First-principles data

Compound  Case  Theory  Remark  Ionization potential [eV]
ZnSnBr₆  two-dimensional (2D) nanosheet  PBEsol  -  7.07
gallium monosulfide (GaS)  two-dimensional (2D) nanosheet, -0.75% in-plane uniaxial strain perpendicular to the shortest lattice vector  HSE06@PBE  -  6.82
ZrPtS₂Se₂  two-dimensional (2D) nanosheet  HSE06@PBE  doubtful  5.85
WSSe  two-dimensional (2D) nanosheet, biaxial in-plane strain ε = +1%  PBEsol  doubtful  5.82
dibismuth triselenide (Bi₂Se₃)  two-dimensional (2D) nanosheet  WC  -  5.62
gallium monoselenide (GaSe)  two-dimensional (2D) nanosheet  PBEsol  -  5.90
MgSn₅O₆  two-dimensional (2D) nanosheet  PBE  doubtful  4.65
NiClI  two-dimensional (2D) nanosheet, biaxial in-plane strain ε = -1%  LDA+U  doubtful  6.06
MgZnPI  sheet, +3% uniaxial strain in its plane, at right angles to a shortest lattice vector  LDA  doubtful  3.33
In₄Te₂SeS  two-dimensional (2D) nanosheet, -1.5% uniaxial strain along the shortest lattice vector  r2SCAN+rVV10  doubtful  5.47
ZrPI  two-dimensional (2D) nanosheet, biaxial in-plane strain ε = +2%  HSE06@PBE  doubtful  6.95
Ge₂SSe  two-dimensional (2D) nanosheet  LAK  doubtful  4.26
PbSnO2  sheet, +2% uniaxial strain in its plane, at right angles to a shortest lattice vector, other dimensions held  optB88-vdW  -  4.81
GeSnS₄  two-dimensional (2D) nanosheet  PBEsol  -  6.48
BiSbSe₃  two-dimensional (2D) nanosheet, -1% uniaxial strain along the shortest lattice vector  PBE  -  5.66
CdF2  sheet, +3% biaxial strain in its plane  PW91  -  8.66
hafnium(IV) sulfide (HfS₂)  two-dimensional (2D) nanosheet, -2% uniaxial strain along the shortest lattice vector  HSEsol  -  6.89
Bi₂SeTe₂  two-dimensional (2D) nanosheet, -2% in-plane uniaxial strain perpendicular to the shortest lattice vector  HSE06@PBE  doubtful  6.13
W₂S₃Se  two-dimensional (2D) nanosheet  HSE06@PBE  -  5.71
germanium(II) sulfide (GeS)  two-dimensional (2D) nanosheet, +2.4% in-plane uniaxial strain perpendicular to the shortest lattice vector  LDA  -  4.83
WS2  sheet, +1% biaxial strain in its plane  r2SCAN  -  5.84
MoW₃S₂Se₆  two-dimensional (2D) nanosheet  HSE06@PBE  doubtful  5.57
lead monoselenide (PbSe)  two-dimensional (2D) nanosheet, in the SnSe lattice  PBE  -  4.28
indium(II) selenide (InSe)  two-dimensional (2D) nanosheet  LDA  -  6.11